Computed values

gaseous CoOCl⁺, quartet, cation of: chlorooxocobalt
functional: PBE0-D3(BJ)//ωB97X-D3(BJ)
remark: a ground state's spin is unsure
electronic energy of the sextet relative to the quartet: 0.04 eV

isolated neutral Cl–Se diatomic system, lowest-energy state found, with respect to the isolated atoms
functional: scalar-relativistic CCSD(T)
remark: not checked against measurements
interaction energy (0.9 Å apart): 158.2 eV
interaction energy (1 Å apart): 104.8 eV
interaction energy (1.1 Å apart): 68.15 eV
interaction energy (1.2 Å apart): 43.08 eV
interaction energy (1.3 Å apart): 26.32 eV
interaction energy (1.4 Å apart): 15.31 eV

β-Si3N4(0001) bearing 6.0 NH2 groups and 6.0 NH groups per nm², reaction N-SiCl3* + N2H4 → N-SiCl2(NHNH2)* + HCl (co-reactant's ligand exchange; following N-H* + SiCl4 → N-SiCl3* + HCl; the grafted Si is bonded to one NH of the surface), periodic surface cell, 1.50 nm²
functional: RPBE//r²SCAN+rVV10
remark: r2SCAN+rVV10 missed its lab check on barriers; other bonds change too
reverse barrier (from the adsorbed products): 0.85 eV
overall barrier (largest rise from any state to a later one, desorption included): 0.75 eV

non-polar Pbcn phase of HfO2 with 3.12% of the cations replaced by Co and 1.56% of the O sites vacant for charge compensation, zero stress, one Hf31CoO63 special quasirandom structure (SQS)
functional: r²SCAN+rVV10
effective coordination number of Co: 4.9
mean bond length of Co: 2.041 Å
effective coordination number of Hf: 5.8
mean bond length of Hf: 2.077 Å
effective coordination number of O: 2.9
mean bond length of O: 2.077 Å

bare Ru(0001), reaction MoCl5 → MoCl5* (between the inhibitors) at a full inhibitor layer of butanal (bound by butanal → C4H7O* + ½ H2; 3.8 per nm²), 1.57 nm² cell
functional: r²SCAN+rVV10
remark: not checked against measurements
reaction energy (from the separated reactants to the adsorbed products): -2.28 eV

bare Rh(111), S atom (bonded to 4 F, and to 2 Rh of the surface) of intact adsorbed SF4, coverage 1.01 per nm²
functional: RPBE ΔSCF on r²SCAN+rVV10 geometries
remark: its lab check passed, but had no case like this
core-level S 2p3/2 binding energy (from the Fermi level, calibrated to one measured line): 166.66 eV

oxygen vacancy close to the Si(001)–SiO2 interface in structural model 2, 5.0 Å into the amorphous SiO2 from interface 1, total charge +1, reaction: Si-H-Si → Si-Si + H on a nearby anion
functional: HSE06 + transition-state theory with a kT/h prefactor
remark: one path at one site in one model; the products have a lower arrangement; not checked against measurements
log10 of the zero-point-corrected reverse rate per second (at 125 °C): -1.3
log10 of the zero-point-corrected reverse rate per second (at 400 °C): 4.7

a-InGaZnO4 (cooling rate 3 K/ps), O atom (bonded to 1 In, 1 Ga and 1 Zn; 2.83 Å from the defect) at an O vacancy holding one H (charge -1; as H on metal; the missing O was bonded to 1 Ga and 2 Zn; nearest metals Ga at 1.8 Å, Zn at 2.0 Å, Zn at 2.7 Å, Ga at 3.0 Å and Ga at 3.3 Å)
functional: r2SCAN
remark: not checked against measurements; a learned potential made the glass; metals trap two of the electrons, and in HSE06 such forms are almost never as stable as charge +1; includes a lasting rearrangement of the glass; without the cell's charged background, about 0.2 eV higher per unit of positive charge; with the core hole its sign may differ
initial-state O 1s binding-energy shift (relative to its element's mean in the defect-free film): 0.20 eV
initial-state O 1s binding-energy shift (relative to the same atom without the defect): 0.42 eV

amorphous In-Ga-O with In:Ga = 1:2, O vacancy (charge +1; the missing O was bonded to 2 In and 2 Ga; nearest metals Ga at 1.7 Å, In at 2.0 Å, In at 2.4 Å, Ga at 2.5 Å and Ga at 3.4 Å)
functional: HSE06 on r²SCAN geometries
remark: not checked against measurements; a learned potential made the glass; this form is never the stable one in HSE06
standard deviation of the whole ESR pattern from In, Ga and H hyperfine splittings: 130.5 mT
standard deviation of the whole ESR pattern from In, Ga and H hyperfine splittings (without the nucleus that adds most): 43.7 mT
participation ratio of the spin (as a share of a cell of about 180 atoms): 0.045

amorphous indium gallium zinc oxide with an atomic ratio of In:Ga:Zn = 2:1:1, In atom (neighbours O at 2.07, 2.12, 2.12, 2.16 and 2.20 Å; nearest metal Zn at 3.04 Å; 4.13 Å from the defect) at interstitial H (charge 0; as H on metal; nearest metals Zn at 1.7 Å, In at 2.1 Å, Zn at 2.6 Å, In at 2.8 Å and In at 3.0 Å)
functional: r2SCAN
remark: a learned potential made the glass; the structure isn't a minimum in HSE06; this method's Ga and In couplings were 30 to 70% too small in two measured radicals; the isotropic part lacks core polarization; this form is never the stable one in HSE06
isotropic ¹¹⁵In hyperfine coupling: -54.0 MHz
principal ¹¹⁵In hyperfine value (smallest in size): -53.0 MHz
principal ¹¹⁵In hyperfine value (middle in size): -54.1 MHz
principal ¹¹⁵In hyperfine value (largest in size): -54.9 MHz

4H-SiC, Ta in an interstitial position (Ta_{i}), charge-state-specific ground-state geometry
functional: DD-r²SCAN
remark: not checked against measurements
lowest principal value of the elastic dipole (positive if it expands the crystal) (charge +2, Fermi level at the valence band top): 24.6 eV
middle principal value of the elastic dipole (positive if it expands the crystal) (charge +2, Fermi level at the valence band top): 27.4 eV
highest principal value of the elastic dipole (positive if it expands the crystal) (charge +2, Fermi level at the valence band top): 27.8 eV

layered hexagonal (held flat) GaN with B on 16.7% of the cation sites, clamped to the wurtzite phase's (0001) plane at +1% biaxial strain, one quasi-random Ga40B8N48 cell
functional: r²SCAN+rVV10
volume per cation site: 21.77 Å³
c/a ratio: 1.686
mean in-plane stress (positive if tensile): -3.1 GPa

dissociation of adsorbed CH3CH2CH2 into adsorbed CH3CHCH2 and an adsorbed H atom on Ni-terminated δ-Ni2Si(100) (axes b < a < c)
functional: harmonic transition-state theory on optB88-vdW//rev-vdW-DF2
remark: the same calculation in rev-vdW-DF2 missed its lab check on barriers
log10 of the forward rate constant in s⁻¹ (200 °C): 11.5
log10 of the forward rate constant in s⁻¹ (300 °C): 11.8
log10 of the forward rate constant in s⁻¹ (400 °C): 12.0
log10 of the backward rate constant in s⁻¹ (300 °C, per site at unit coverages): 8.5

substitutional Cl on the O site in amorphous Ga-Zn-O (Ga:Zn = 1:5), mean over sites, E_F = E_CBM, vs. ½Cl2 and ½O2
functional: r2SCAN
remark: a learned potential made the glass; not checked against measurements; some of its traps are shallow in r2SCAN, and may ionise in a larger cell
formation energy (charge -1): 2.45 eV

Si2ON2 (Cmc21), interstitial Fe
functional: DD-RSH-CAM
remark: a lower state may be missing; less sure for a partly filled d or f shell; a charge may not be stable; the host's gap may be too wide; this method missed its lab check
transition level above valence band (-2/-3): 8.07 eV
transition level below conduction band (-2/-3): 0.04 eV

the gas-phase reaction SiH3(SiCl3) → SiH2 + SiHCl3
functional: ωB97M-V//PBE0-D3(BJ)
reaction enthalpy at 298 K: 220.5 kJ/mol
Gibbs energy of reaction at 298 K and 1 bar: 176 kJ/mol
Gibbs energy of reaction at 500 K and 1 bar: 145 kJ/mol
Gibbs energy of reaction at 700 K and 1 bar: 115 kJ/mol

wurtzite AlN (P63mc), Sb on the Al site (Sb_{Al}), uncharged
functional: PBEsol (partly with r²SCAN force constants) + T-matrix
remark: not checked against measurements
resonant phonon-scattering frequency: 2.4 THz

amorphous indium gallium zinc oxide with an atomic ratio of In:Ga:Zn = 1:2:1, O atom (bonded to 2 In, 1 Ga and 1 Zn at 1.91 to 2.29 Å), sample 3, generated by quenching, no defect introduced
functional: r²SCAN with semicore states
remark: such values missed their lab check; a learned potential made the glass
quadrupole coupling C_Q of ¹⁷O: -3.96 MHz

TiI4 on the Si-terminated C49-TiSi2(021) surface (a < c < b)
functional: rev-vdW-DF2
remark: the surface itself rearranges
shortest bond from adsorbate Ti to surface Si: 2.48 Å
shortest bond from adsorbate Ti to surface Ti: 3.33 Å
shortest bond from adsorbate I to surface Ti: 2.92 Å
shortest bond from adsorbate I to surface Si: 2.73 Å
longest Ti-I bond length within the adsorbate: 2.86 Å

gas-phase reaction Sn(OiPr)2 → Sn(OH)(OiPr) + propene
functional: transition-state theory on PBE0-D3(BJ)
remark: not checked against measurements
log10 of the high-pressure rate constant in s⁻¹ (200 °C): -13.7
log10 of the high-pressure rate constant in s⁻¹ (300 °C): -8.8
log10 of the high-pressure rate constant in s⁻¹ (400 °C): -5.4

Pca2_1 ZrO2 (100) slab in vacuum (6 cation layers), [001] polar axis, added O coverage of 2 per 26 Å² on each face, bound as peroxide
functional: one-shot HSE06 on r²SCAN+rVV10 orbitals and geometries
remark: not checked against measurements
surface energy (mean of both faces, relative to the crystal and free O2 at 0 K): 2.02 J/m²
energy relative to the bulk monoclinic (P21/c) phase and free O2 at 0 K: 603.6 meV per cation
energy of the crystal that it was cut from relative to the bulk monoclinic (P21/c) phase: 62.4 meV per cation
energy change from the bare film (per O added as a peroxide, taking up O2, negative if favorable): 0.521 eV
change in ionisation energy from the bare film (from the bulk band edge, mean of both faces): 1.22 eV

Hf0.5Zr0.5O2 + 3.12 at.% Ca (cation basis), orthorhombic Pbca, antipolar, with 1.56% of O sites empty to balance the dopant charge, coherent with the (001) plane of the polar phase at +2% biaxial strain, in its own most stable orientation, one SQS supercell (Zr16Hf15CaO63)
functional: LDA
remark: not checked against measurements
energy relative to the polar Pca21 film: -27.2 meV per formula unit

an isolated pair of neutral H and Au atoms, lowest electronic state found, head-on collision, by centre-of-mass energy
functional: scalar-relativistic PBE0
remark: not checked against measurements
distance of closest approach (at 1 eV): 1.100 Å
distance of closest approach (at 3 eV): 1.039 Å
distance of closest approach (at 10 eV): 0.910 Å
distance of closest approach (at 30 eV): 0.744 Å
distance of closest approach (at 100 eV): 0.545 Å
distance of closest approach (at 300 eV): 0.3764 Å

CH3NHCH* → CH3NHC* + H* on Mo(110)
functional: RPBE//rev-vdW-DF2
remark: not checked against measurements
reaction energy (each species adsorbed separately): -0.54 eV